Computed values

With rev-vdW-DF2, we obtain for the band of the antisymmetric Si-C stretch of CH3 bonded to Si (mixed with the rock of CH3 bonded to Si; skeletal bend at Si bonded to two C, N and O; one mode per cell) at the reacting site after the step O-H* + SiMe2(NMe2)2 → O-SiMe2(NMe2)* + HNMe2 on α-cristobalite SiO2(101) with 4.9 single silanols per nm² (1.6 nm² cell) (remark: the product may have lower forms) an average length of the stretching bonds of 1.863 Å. Calculations on the band of the Si-H stretch of SiH bonded to three Si (one mode per cell) at the reacting site before the step Si-H* + AlMe3 → Si-AlMe2* + CH4 on Si(100)-(2×1), with one H on each dimer atom (1.2 nm² cell) with r2SCAN+rVV10 yield an average length of the stretching bonds of 1.493 Å and a Cartesian IFC between the bonded atoms in the bond direction of 16.1 eV/Å².